Computed values

compound; space group; case; theory; remark; result
TiRhCu; I4mm, tetragonal; neutral Cu-on-Ti antisite defect (Cu_Ti), relative to the pure elements, supercell of 27 atoms; HSE06; doubtful: it includes the strain energy of another functional's geometry; formation energy 1.92 eV
Ga5Al2P7; R3m, rhombohedral; neutral Ga vacancy (V_Ga) (site 5 of 5), relative to the pure elements, supercell of 42 atoms; PET-OMat-S (machine-learned potential); -; formation energy 4.20 eV
L12 NbRh3; -; -; MS-B86bl; -; DOS near EF (about ±0.4 eV) 0.539 states/eV per atom
Ga12TeSe5S4; P2/m, monoclinic; -; MACE-MPA-0 (machine-learned potential); -; "VRH shear modulus G 15.39 GPa; E_VRH 41.08 GPa; maximum zone-centre phonon frequency ω_max of the modelled cell 184.1 cm^-1; ΔE_mix vs. R-3m Ga6Se3S2 and R-3m Ga6Te3S2 1.369 meV/atom; VRH Poisson's ratio 0.335; longitudinal acoustic velocity (polycrystalline average) 3.449 km/s"